Calculated properties

Calculations on Pb4GeSn3 (space group P2) (+2% uniaxial strain along [001]) with r2SCAN meta-GGA yield a longest Pb bond length in the first coordination shell of 2.977 Å and an average transverse strain of -0.689 %.